With DFT-PBEsol, we obtain for cadmium tin lead phosphide (Cd2SnPbP4) [I-4] a Hill-averaged shear modulus GH of 27.31 GPa, an E_VRH of 71.24 GPa, a highest zone-center phonon frequency of the computed cell of 327.8 cm-1, a ΔH_mix relative to CdSnP2 (I-42d) and CdPbP2 (I-42d) of 0.721 meV atom⁻¹, a Poisson's ratio (Voigt–Reuss–Hill average) of 0.304 and a polycrystalline longitudinal elastic wave velocity vl of 4.229 km/s.
With MACE-MPA-0 (machine-learned potential), we obtain for gold aluminum sulfide (AuAlS2) [C2/m] a Hill-averaged shear modulus GH of 30.99 GPa, an E_VRH of 82.56 GPa, an elastic stiffness c11 of 105.7 GPa, an elastic stiffness c12 of 44.28 GPa, an elastic stiffness c13 of 54.18 GPa and an elastic stiffness c33 of 295.7 GPa.
Calculations on intermetallic V11Co [Immm] with MEAM (force field) yield a Hill-averaged shear modulus GH of 52.43 GPa, an E_VRH of 141.7 GPa, a Poisson's ratio (Voigt–Reuss–Hill average) of 0.351, a polycrystalline longitudinal elastic wave velocity vl of 5.994 km/s, a transverse wave speed cT in a polycrystalline solid of 2.872 km/s and a Debye temperature from elastic wave velocities of 404.0 K.
Calculations on FI2KSn [P21/m] with SevenNet-0+D3(BJ) (machine-learned potential) (remark: doubtful: it relaxed to a cell whose proportions differ from the given one's by over 8%) yield a Hill-averaged shear modulus GH of 5.80 GPa, an E_VRH of 14.96 GPa and a Poisson's ratio (Voigt–Reuss–Hill average) of 0.289.
With PET-OMat-S (machine-learned potential), we obtain for nickel platinum silicide (NiPt3Si4) [Pm] a Hill-averaged shear modulus GH of 63.95 GPa, an E_VRH of 170.5 GPa, a highest zone-center phonon frequency of the computed cell of 426.3 cm-1, a ΔH_mix relative to NiSi (Pnma) and PtSi (Pnma) of 5.617 meV atom⁻¹, a Poisson's ratio (Voigt–Reuss–Hill average) of 0.333 and a polycrystalline longitudinal elastic wave velocity vl of 4.865 km/s.
Calculations on chromium iron silicide (CrFeSi) [F-43m] with SevenNet-0 (machine-learned potential) yield a Hill-averaged shear modulus GH of 9.40 GPa, an E_VRH of 27.74 GPa, an elastic stiffness c11 of 245.7 GPa, an elastic stiffness c12 of 162.1 GPa, an elastic stiffness c44 of 0.93 GPa and a Poisson's ratio (Voigt–Reuss–Hill average) of 0.476.
With DFT (r2SCAN), we obtain for CuBS2 [I-42d] a Hill-averaged shear modulus GH of 69.19 GPa, an E_VRH of 174.7 GPa, an elastic stiffness c11 of 187.7 GPa, an elastic stiffness c12 of 87.78 GPa, an elastic stiffness c13 of 93.22 GPa and an elastic stiffness c33 of 179.1 GPa.
With SevenNet-l3i5 (machine-learned potential), we obtain for rubidium potassium cadmium oxide (RbKCdO2) [I4mm] a Hill-averaged shear modulus GH of 12.34 GPa, an E_VRH of 31.57 GPa, an elastic stiffness c11 of 30.98 GPa, an elastic stiffness c12 of 10.77 GPa, an elastic stiffness c13 of 18.23 GPa and an elastic stiffness c33 of 84.67 GPa.
Calculations on Al2AsGaIn3P3Sb2 [R3] with PET-OMat-S (machine-learned potential) yield a Hill-averaged shear modulus GH of 25.60 GPa, an E_VRH of 65.83 GPa, an elastic stiffness c11 of 82.13 GPa, an elastic stiffness c12 of 33.00 GPa, an elastic stiffness c13 of 30.98 GPa and an elastic stiffness c33 of 110.0 GPa.
Calculations on aluminum zirconium tantalum oxide (AlZrTaO6) [P42nm] with MACE-MPA-0 (machine-learned potential) yield a Hill-averaged shear modulus GH of 99.14 GPa, an E_VRH of 254.2 GPa, an elastic stiffness c11 of 250.9 GPa, an elastic stiffness c12 of 162.1 GPa, an elastic stiffness c13 of 130.6 GPa and an elastic stiffness c33 of 431.4 GPa.
With PET-OMAD-S (machine-learned potential), we obtain for barium palladium nitride (Ba6PdN) [C2/m] a Hill-averaged shear modulus GH of 8.47 GPa, an E_VRH of 20.96 GPa and a Poisson's ratio (Voigt–Reuss–Hill average) of 0.237.
Calculations on Ge2Si2C [Cm] with MACE-MPA-0 (machine-learned potential) yield a Hill-averaged shear modulus GH of 41.54 GPa, an E_VRH of 110.1 GPa, a Poisson's ratio (Voigt–Reuss–Hill average) of 0.325, a hardness (Vickers, empirical estimate) of 6.272 GPa, a polycrystalline longitudinal elastic wave velocity vl of 6.151 km/s and a transverse wave speed cT in a polycrystalline solid of 3.131 km/s.